Calculated properties

DFT-r2SCAN predicts that NaNpGeO6 (P312) has a formation energy of -2.1 eV per atom. DFT-r2SCAN gives Ca2BaAs2 (No. 164) a formation energy of -1.4 eV per atom. DFT-r2SCAN gives Cs2VAs2 (Ibam) a formation energy of -0.7 eV per atom. DFT-r2SCAN predicts that BeSb2 (No. 141) has a formation energy of 0.0 eV per atom. DFT-r2SCAN predicts that PdBeGa2 (Cmcm) has a formation energy of -0.1 eV per atom. DFT-r2SCAN predicts that NH5VSe2O7 (No. 11) has a formation energy of -1.1 eV per atom. DFT-r2SCAN gives TlK3O2 (No. 115) a formation energy of -1.0 eV per atom. DFT-r2SCAN predicts that PuSc6O12 (No. 148) has a formation energy of -3.6 eV per atom. r2SCAN+rVV10 predicts that Rb2P3 (Fmmm) has a formation energy of -0.6 eV per atom. r2SCAN+rVV10 gives PdTl3Br5 (No. 71) a formation energy of -0.7 eV per atom. r2SCAN+U predicts that VFeCoO5 (No. 2) has a formation energy of -1.9 eV per atom. DFT-r2SCAN gives dicalcium stannide (No. 194) a formation energy of -0.7 eV per atom.